Computed values

GaN(0001) surface with 3/4 of the topmost Ga atoms terminated by NH2 and the remaining 1/4 by NH3, C atom (in CHO2, which has no bond to the surface; bonded to H and 2 O) of reacted HCOOH (split into CHO2 (with no bond to the surface) and H (on N)), coverage 0.95 per nm² / r2SCAN ΔSCF on r2SCAN+rVV10 geometries (remark: its lab check passed, but had no case like this; the slab has an unscreened polarization field; the slab's own field lowers the top's lines by roughly 0.2 eV against the substrate's; other products may be lower; less sure, as electrons probably drifted into a level that the hole pulls down) / core-level C 1s binding energy (from the vacuum level of the adsorbate-free surface, calibrated to one measured line) 291.65 eV
Si(111) slab with a single H atom adsorbed on every top-layer atom, band of the skeletal bend at Mo bonded to Cl, two O and Si (mixed with the motion of the slab's own bonds; one mode per cell) at the reacting site after the step Si-H* + MoO2Cl2 → Si-MoO2Cl* + HCl, 1.2 nm² cell / rev-vdW-DF2 (remark: the product may have lower forms; less sure, as it couples to atoms that were held) / harmonic wavenumber 308 cm-1
MgZn7Se8 (F-43m, No. 216), point defect Al_Zn, an ordered alloy, on the 24g site with 4 Se neighbours at a mean 2.46 Å / HSE06 + a hydrogenic model with r2SCAN's band mass (remark: the host's gap may be too narrow; this method missed its lab check) / transition level above valence band (+1/0) 2.47 eV / transition level below conduction band (+1/0) 0.02 eV
ruthenium (P63/mmc, No. 194), (0001) cleavage through a layer of substitutional Ge on Ru sites, 3.95 Ge per nm² or 1 per 4 primitive cells of the plane, neutral cell, cut between atomic planes 2.13 Å apart, with Ge on the relaxed surface after cleaving / r²SCAN (remark: r2SCAN probably overstates the clean faces' magnetism) / Bader charge of Ge 0.10 e / shortest Ge-Ru distance 2.711 Å / height of Ge above the outermost host atom 0.19 Å